Simulation summary

a free-standing (001) film of 6 cation layers cut from monoclinic (P21/c) Hf0.5Zr0.5O2, Hf and Zr in alternate planes, 2×1 cell, bare, doped with 1 Zn for Hf and 1 O vacancy per 53 Å² cell, dopants in the second cation layer at the face with the lower vacuum level before doping by r2SCAN+rVV10 (remark: this method missed its lab check) -> ΔE_seg from the slab center, negative if favorable -0.498 eV per Zn